Simulation summary

At the SevenNet-0 (machine-learned potential) level, the (001) surface of rutile ZnF2 (P42/mnm) (4.8 Å film) shows a surface formation energy of 0.69 J/m².
According to r2SCAN meta-GGA, the (010) surface plane of Al₂InP₃ (Imm2, No. 44) (thickness t = 5.9 Å) (remark: doubtful: it includes the strain energy of another functional's geometry) has a surface formation energy of 1.07 J/m².
According to PET-MAD-S 1.6 (machine-learned potential), the (110) surface of zinc-blende GaAs (F-43m) (4.1 Å film) has a surface formation energy of 0.55 J/m². Experiment gives it a surface energy of 0.86 J/m² (zinc-blende, (110) face).
At the SevenNet-l3i5+D3(BJ) (machine-learned potential) level, the (110) surface plane of Ca₂MnO₈Ti₂ (C2/m, No. 12) (thickness t = 10.4 Å) shows a surface formation energy of 1.14 J/m².
At the GGA-PBEsol level, the (100) surface plane of AsGa₃Sb₂ (I4̄m2, No. 119) (thickness t = 4.2 Å) shows a surface formation energy of 0.49 J/m².
According to CHGNet 0.3.0 (machine-learned potential), the (100) surface of TiVO4 (I-4m2) (7.5 Å film) has a surface formation energy of 0.38 J/m².
According to r2SCAN meta-GGA, the (100) surface plane of CoFeNi (I4mm, No. 107) (thickness t = 6.1 Å) (remark: doubtful: it includes the strain energy of another functional's geometry) has a surface formation energy of 2.50 J/m².
At the r2SCAN meta-GGA level, the (010) surface plane of Se₄VZr (Pc, No. 7) (thickness t = 19.0 Å) (remark: doubtful: it includes the strain energy of another functional's geometry) shows a surface formation energy of 0.84 J/m².
At the PET-OMat-S (machine-learned potential) level, the (110) surface plane of MoNW (P2/m, No. 10) (thickness t = 9.9 Å) shows a surface formation energy of 2.21 J/m².
At the GGA-PBE level, the (100) surface plane of As₄Ga₅Sb (Imm2, No. 44) (thickness t = 4.1 Å) (remark: doubtful: it includes the strain energy of another functional's geometry) shows a surface formation energy of 0.41 J/m².
According to SevenNet-0 (machine-learned potential), the (112̄0) surface plane of Ge₂Hf₂NiPt (R3m, No. 160) (thickness t = 8.4 Å) has a surface formation energy of 1.47 J/m².
At the DFT-LDA level, the (10-10) surface of PdSe (P63/mmc) (9.9 Å film) (remark: doubtful: it includes the strain energy of another functional's geometry) shows a surface formation energy of 0.74 J/m².
At the GGA-PBE level, the (001) surface plane of distrontium copper trioxide (Immm, No. 71) (thickness t = 12.7 Å) shows a surface formation energy of 0.58 J/m².
At the GGA-PBE level, the (112̄0) surface plane of C₂SiW (R3m, No. 160) (thickness t = 4.7 Å) shows a surface formation energy of 1.90 J/m².
At the GGA-PBE level, the (010) surface of Sc2InN3 (Immm) (9.2 Å film) shows a surface formation energy of 0.94 J/m².
At the GGA-PBE level, the (11-20) surface of TlAlSSe (R3m) (5.5 Å film) (remark: doubtful: it includes the strain energy of another functional's geometry) shows a surface formation energy of 0.06 J/m².
At the WC level, the (112̄0) surface plane of AlCu (R3̄m, No. 166) (thickness t = 6.9 Å) (remark: doubtful: it includes the strain energy of another functional's geometry) shows a surface formation energy of 1.46 J/m².
According to GGA-PBE, the (110) surface of B2 PdCu (Pm-3m) (12.8 Å film) has a surface formation energy of 1.39 J/m².
At the PET-MAD-S 1.6 (machine-learned potential) level, the (110) surface plane of MoW₂ (Cmme, No. 67) (thickness t = 3.8 Å) shows a surface formation energy of 3.48 J/m².
At the PET-MAD-S 1.6 (machine-learned potential) level, the (110) surface plane of Ir₄Pt (I4/m, No. 87) (thickness t = 4.3 Å) shows a surface formation energy of 3.01 J/m².
At the DFT-LDA level, the (001) surface of W2MoSi6 (C222) (13.3 Å film) (remark: doubtful: it includes the strain energy of another functional's geometry) shows a surface formation energy of 2.31 J/m².
According to rev-vdW-DF2, the (001) surface plane of KSbSe₂ (P2/c, No. 13) (thickness t = 12.5 Å) (remark: doubtful: it includes the strain energy of another functional's geometry) has a surface formation energy of 0.23 J/m².
At the PET-OMat-S (machine-learned potential) level, the (110) surface plane of ClCsITl (P4mm, No. 99) (thickness t = 14.1 Å) shows a surface formation energy of 0.06 J/m².
At the GGA-PBE level, the (11-20) surface of NbSiC2 (R3m) (8.0 Å film) (remark: doubtful: it includes the strain energy of another functional's geometry) shows a surface formation energy of 1.71 J/m².
At the PET-MAD-S 1.6 (machine-learned potential) level, the (110) surface plane of Al₂CHf₆N (C2/m, No. 12) (thickness t = 12.7 Å) shows a surface formation energy of 2.33 J/m².
According to GGA-PBEsol, the (100) surface plane of gamma′-AlCu₃ (thickness t = 8.3 Å) has a surface formation energy of 1.56 J/m².
At the PET-OMat-S (machine-learned potential) level, the (110) surface plane of AlCo₂Cu₂ (Imm2, No. 44) (thickness t = 8.3 Å) shows a surface formation energy of 1.54 J/m².
According to MACE-MPA-0 (machine-learned potential), the (100) surface plane of AlGaO₃ (Pmn2₁, No. 31) (thickness t = 6.1 Å) (remark: doubtful: the cells may differ in a second way, such as a distortion that only some of them made, so their differences needn't come from the stated change) has a surface formation energy of 0.86 J/m².
According to EAM (force field), the (112̄0) surface plane of AgCo (P6̄m2, No. 187) (thickness t = 6.8 Å) has a surface formation energy of 1.29 J/m².
According to GGA-PBEsol, the (001) surface of monoclinic HfO2 (P21/c) (7.8 Å film) has a surface formation energy of 1.60 J/m².
According to MEAM (force field), the (110) surface plane of FeMnNi₂ (P4/mmm, No. 123) (thickness t = 3.7 Å) has a surface formation energy of 1.92 J/m².
At the PET-OMat-S (machine-learned potential) level, the (010) surface plane of orthorhombic palladium monosilicide (thickness t = 3.4 Å) shows a surface formation energy of 1.16 J/m².